First-principles data

Calculations on YbCuW2O8 (space group P2/c) (at 600 K) with DFT-r2SCAN yield a phonon frequency at 50% of cumulative κ_lat (grain size 100 nm) of 53 cm⁻¹ and a phonon frequency at 90% of cumulative κ_lat (grain size 100 nm) of 302 cm⁻¹.